First-principles data

ZrMoS4 (P-6m2, #187), As_{S} center (next to 3 Zr), 6.25% As / DFT-PBE / DOS near E_F (about ±0.4 eV): 0.301 states/eV per atom
Nb3W3C5 (Cm, #8), Sc_{Nb} center (site 1 of 2), 11.1% Sc / DFT-PBEsol / DOS near E_F (about ±0.4 eV): 0.377 states/eV per atom
ZrTi3Si8 (Amm2), Ge substituting for Si (next to 2 Si and 4 Ti), 6.25% Ge / DFT-r2SCAN / DOS near E_F (about ±0.4 eV): 0.269 states/eV per atom
Ba10InAl10Bi (Pmm2, #25) / DFT-r2SCAN / DOS near E_F (about ±0.4 eV): 0.453 states/eV per atom
TaWMo2S8 (P3m1, #156), Sb_{S} center (site 4 of 8), 4.17% Sb / GFN1-xTB (tight binding) (remark: doubtful: it relaxed to a cell whose proportions differ from the given one's by over 8%) / DOS near E_F (about ±0.4 eV): 0.312 states/eV per atom
MoB2 (P63/mmc) / rev-vdW-DF2 (remark: doubtful) / DOS near E_F (about ±0.4 eV): 0.291 states/eV per atom
orthorhombic palladium disulfide (Pbca, #61) / rev-vdW-DF2 / DOS near E_F (about ±0.4 eV): 0.180 states/eV per atom
NbMoAs2 (P-3m1, #164), As_{Nb}⁰ center (site 2 of 2), 32-atom cell / DFT-PBEsol / DOS near E_F (about ±0.4 eV): 0.487 states/eV per atom